When the reaction CCCH2CHC(O)O* + O* → CCCH2CC(O)O* + OH* on the Ir(100) surface is calculated with harmonic transition-state theory on optB88-vdW//rev-vdW-DF2 (remark: the same calculation in rev-vdW-DF2 missed its lab check on barriers), the log10 of the forward rate constant in s⁻¹ at 200 °C, per site at unit coverages is 1.2, the log10 of the forward rate constant in s⁻¹ at 300 °C, per site at unit coverages is 3.4, the log10 of the forward rate constant in s⁻¹ at 400 °C, per site at unit coverages is 4.9 and the common logarithm of the rate constant of the back reaction in s⁻¹ per site, at 300 °C and unit coverages is 0.8.
When an O atom (bonded to 2 In and 1 Ga at 1.85 to 2.19 Å) in amorphous In-Ga-Zn oxide (In:Ga:Zn = 3:1:1) (defect-free, quenched sample 5) is calculated with LAK on r2SCAN geometries (remark: such values missed their lab check; a learned potential made the glass), the ¹⁷O quadrupole coupling constant (C_Q) is 4.77 MHz.
We ran HISS on fluorine at the oxygen position complexed with lutetium at the hafnium position (FO–LuHf) in monoclinic hafnia (on the O site with 3 Hf neighbours at a mean 2.08 Å, net spin 0 μB at charge 0 and 1 μB at charge -1) (remark: depends on the cell's size; from an extrapolated curve; such values missed their lab check) and found that its relaxation energy in charge state -1, from the equilibrium geometry of charge state 0 is 0.93 eV and its Huang-Rhys parameter for charge state -1, from the relaxed geometry of charge state 0 is 24.
We ran r2SCAN with semicore states on a Zn atom (bonded to 4 O at 1.92 to 2.05 Å) (the higher in coupling of 2 such) in amorphous In-Ga-Zn oxide (In:Ga:Zn = 1:1:4) (defect-free, quenched sample 5) (remark: such values missed their lab check; a learned potential made the glass) and found that its ⁶⁷Zn quadrupolar coupling constant C_Q is 14.6 MHz.
When the CH2CH2CH2CH2CH2 ring adsorbed on Rh(100) is calculated with rev-vdW-DF2, the longest C-C bond length in the adsorbate is 1.55 Å.
When an N dangling bond (backed by two Si) with added H near the interface of Si3N4 on the polar faces of Al0.25Ga0.75N (1.8 Å into the amorphous Si3N4 from interface 2, the N face, (000-1), of Al0.25Ga0.75N against Si3N4) is calculated with HSE (remark: one site in one model; a lower structure may be missing; the defect moves or rebonds away from this site; not checked against measurements), the Eb,H (positive if bound) w.r.t. interstitial H 5.7 Å into amorphous Si3N4 at EF = EC(Al0.25Ga0.75N) is -0.34 eV.
We ran r2SCAN+rVV10 on the band of the O-H stretch of OH bonded to Hf and two Zr (one mode per cell) at the reacting site after the step O-H* + O-HfCl3* → (O)2HfCl2* + HCl (earlier: HfCl4 binds at O-H and loses Cl as HCl) on hydroxylated monoclinic ZrO2(-111), with 4.5 bridging OH per nm² (1.3 nm² cell) (remark: not checked against measurements; the product may have lower forms) and found that its infrared intensity I⊥ (per cell, field perpendicular to the surface plane) is 8.1 km/mol.
We ran B2GP-PLYP-D3(BJ)//ωB97X-D3(BJ) on the gas-phase dissociative electron attachment e⁻ + MgCp(NEt2) → MgCp + NEt2⁻ (remark: not checked against measurements) and found that its thermochemical threshold at 0 K is 2.37 eV.
When Sc on Sn's site in rutile SnO2 (space group P42/mnm) (charge +1, spin 1, about C2v symmetry, nucleus: Sn with 6 O at 2.04 to 2.07 Å, 4.73 Å from the atom with the most spin, mean of 2 alike) is calculated with PBEsol on HSE06 geometries (remark: not a gapped ground state in this method; the isotropic part lacks core polarization), the isotropic ¹¹⁹Sn hyperfine coupling constant A_iso is 14.7 MHz and the ¹¹⁹Sn dipolar hyperfine coupling T (A∥ = a_iso + 2T) is 0.15 MHz.
When the band of the rock of CH3 bonded to Si (2 modes per cell) at the reacting site after the step SiH3CH3(g) → SiH3* + CH3* (at the two atoms of one dimer (bare Si and bare Si)) on Si(001)-(2×1) surface terminated with hydrogen except at the reaction site (2.4 nm² cell) is calculated with GGA-PBEsol (remark: not checked against measurements; the product may have lower forms), the infrared intensity I⊥ (per cell, field perpendicular to the surface plane) is 0.1 km/mol.
We ran r²SCAN on an O atom (bonded to 2 In and 1 Ga; 2.76 Å from the defect) at interstitial H (charge +1; as a hydroxyl; nearest metals Ga at 2.2 Å, Ga at 2.5 Å, In at 2.7 Å, In at 2.8 Å and Ga at 2.8 Å) in amorphous In-Ga-O with In:Ga = 2:1 (remark: not checked against measurements; a learned potential made the glass; without the cell's charged background, about 0.2 eV higher per unit of positive charge; with the core hole its sign may differ) and found that its initial-state oxygen 1s core-electron binding energy minus its mean value in the film without defects is -0.53 eV and its initial-state chemical shift of the O 1s XPS binding energy from the same atom's defect-free value is 0.19 eV.
We ran r2SCAN ΔSCF on nitrogen at the oxygen position complexed with an interstitial copper atom (N_O–Cu_i) in corundum (aluminum oxide) (charge 0, atom: Al with 5 O at 1.83 to 2.17 Å and 1 N at 1.85 Å, 1.9 Å from the defect) (remark: such values missed their lab check, which had only other elements) and found that its binding-energy shift of the Al 2p photoemission peak from its position in the defect-free material is -0.53 eV, its Al 2p BE shift due to initial-state effects, relative to the perfect lattice is -0.40 eV and its ΔEB(Al 2p) due to final-state effects (vs. the pristine host) is -0.13 eV.
When CoCp2 adsorbed on hydroxylated bixbyite In2O3(111), with 3.4 bridging OH per nm² (coverage 0.56 per nm², intact) is calculated with RPBE-D3//r2SCAN+rVV10 (remark: not checked against measurements; the gap nearly closes, so it's sensitive to the cell and method), the adsorption energy (negative if bound) is -1.12 eV.
We ran r²SCAN on an O atom (bonded to 2 In and 2 Zn; 2.90 Å from the defect) at interstitial H (charge +1; as a hydroxyl; nearest metals In at 2.6 Å, In at 2.6 Å, In at 2.6 Å, In at 2.7 Å and Zn at 2.8 Å) in amorphous In-Zn-O with In:Zn = 2:1 (remark: such values missed their lab check; a learned potential made the glass; includes a lasting rearrangement of the glass) and found that its ¹⁷O quadrupole coupling constant (C_Q) is -3.48 MHz and its asymmetry parameter η of the electric field gradient tensor is 0.19.
We ran HSE on nitrogen at the oxygen position complexed with a missing oxygen atom (NO–VO) in B1 magnesia (charge 0, spin 1/2, about C2v symmetry, nucleus: N with 6 Mg at 2.04 to 2.09 Å, part of the defect, 4.74 Å from the atom with the most spin) and found that its site-projected net spin of p character (PAW sphere) is 0.037 electrons.
When a Ga vacancy near the interface of pseudomorphic Al0.25Ga0.75N on GaN(0001) (3.6 Å into the GaN from interface 1, the Ga face, (0001), of GaN against Al0.25Ga0.75N, at a site bonded to 4 N) is calculated with HISS (remark: one site in one model; the defect moves or rebonds away from this site; includes a wider rearrangement of the stack; the same calculation in HSE06 missed its lab check), the spacing of the (q/q−1) and (q+1/q) charge transition levels, U_eff = ε(q/q−1) − ε(q+1/q), at q = +3 is 1.22 eV.
We ran LC-ωPBE-D3(BJ)/SMD//B3LYP-D4 on H3PO4-assisted hydrolysis of the Si–O bond in the SiO2 cluster model SiF3-OSiF3 in aqueous solution (3 further explicit waters, etchant at 1 mol/L, an alternative to the lowest path found, associative path) (remark: this method missed its lab check; rough, as a constrained structure stands in for a saddle; the vibrations don't confirm a saddle) and found that its Gibbs energy of activation at 25 °C taken as the largest increase from the reactants or any preceding minimum is 34.6 kJ mol⁻¹.
When cadmium at the gallium position complexed with magnesium at the gallium position (CdGa–MgGa) in wurtzite gallium(III) nitride (net spin 1 μB at charge -1 and 0 μB at charge -2) is calculated with HISS (remark: the pair isn't bound at some charges; such values missed their lab check), the PL band width W(0 K) for electron capture by the -1 state is 0.43 eV and the emission bandwidth at 0 K for hole capture by a center of charge -2 is 0.38 eV.
We ran r2SCAN on HSE06 geometries on tantalum at the hafnium position (TaHf) in ordered Hf0.5Zr0.5O2 (space group Pc) (polar orthorhombic phase, Hf and Zr in alternate (001) planes, charge 0, spin 1/2, about C1 symmetry, nucleus: Hf with 7 O at 2.03 to 2.27 Å, 3.77 Å from the atom with the most spin) (remark: hardly checked against measurements for such a metal; the isotropic part lacks core polarization) and found that its isotropic hyperfine coupling constant of ¹⁷⁷Hf is 2.12 MHz and its axial part (A∥ − A_iso)/2 of the ¹⁷⁷Hf hyperfine tensor is 0.37 MHz.
When the recoil ejection of Ti from the surface of pristine TiN(100) after an uptake of 11.2 O atoms nm⁻² (kick along the outward normal to the Ti atom, which has 1 Ti-N and 4 Ti-O bonds to the surface and lies 0.42 Å below the highest atom, 0.71 nm² cell at 0 K, one trajectory after a recoil of 23.52 eV) is calculated with r2SCAN molecular dynamics, the instantaneous Ek of Ti in the surface-normal direction at 53.42 fs is 4.26 eV, the instantaneous Ek of Ti in the surface-normal direction at 66.7 fs is 3.43 eV, the instantaneous Ek of Ti in the surface-normal direction at 81.44 fs is 2.74 eV, the instantaneous Ek of Ti in the surface-normal direction at 94.71 fs is 2.44 eV and the instantaneous Ek of Ti in the surface-normal direction at 111.42 fs is 2.15 eV.
When the reaction Al(N(CH3)2)* → Al* + N(CH3)2* on Al/Rh-terminated RhAl(110) precovered with 15.8 Al per nm² (1.01 nm² cell) is calculated with rev-vdW-DF2 (remark: this method puts whole depositions too far uphill; the surface itself rearranges), the ΔE_rxn (species adsorbed separately) is 0.35 eV.
When Rh on Si's site in 4H-SiC (space group P63mc) (4H polytype, charge 0, spin 1/2, on the hexagonal site of Si, about Cs symmetry, nucleus: Si with 4 C at 1.84 to 1.89 Å, 3.12 Å from the atom with the most spin, mean of 2 alike) is calculated with DD-PBE0 on HSE06 geometries, the ∫(ρ↑ − ρ↓) dV over the atom's Voronoi cell is 0.012 electrons.
We ran RPBE//rev-vdW-DF2 on *(CH3)3CNH2 → *CH3C(CH2)(CH3)NH2 + *H on Mo(110) predosed with iodine to 5.3 atoms nm⁻² (1.12 nm² cell) (remark: the reactant is unbound in this method, so this means little) and found that its energy barrier for the surface reaction from the adsorbed initial state is 1.36 eV.
When a lone Fe adatom at a square-microfaceted A step on Ni(111) is calculated with RPBE (remark: the same calculation in r2SCAN+rVV10 missed its lab check on barriers), the upper-terrace surface diffusion activation energy, hop mechanism is 0.085 eV, the Ea for hopping along the step foot is 0.378 eV, the activation energy for hopping down over the step edge, starting at the upper edge is 0.621 eV, the ESB for a descending hop (descent transition state relative to terrace transition state) is 0.626 eV, the energy barrier for an adatom at the upper step edge to descend by exchange with a step-edge atom is 0.319 eV and the additional step-edge barrier for exchange descent, taken as descent saddle energy minus terrace saddle energy is 0.323 eV.